Calculated properties

crystal, symmetry, system, method, remark, "relative resistivity change in a transverse magnetic field (orbital effect, averaged over three axes, B times mean free path of 100 T nm) [%]", "relative resistivity change in a transverse magnetic field (orbital effect, averaged over three axes, B times mean free path of 1000 T nm) [%]", three-axis-averaged longitudinal orbital magnetoresistance at Bλ = 100 T·nm [%], three-axis-averaged longitudinal orbital magnetoresistance at Bλ = 1000 T·nm [%]
Zr₂Ag, I4/mmm, r2SCAN lattice parameters and atomic positions, HSE06 + Boltzmann transport with a constant mean free path, not checked against measurements, 0.72, 29, 0.58, 20
HfOsP, P6̄2m, r2SCAN lattice parameters and atomic positions, HSE06 + Boltzmann transport with a constant mean free path, not checked against measurements, 2.4, 45, 1.1, 22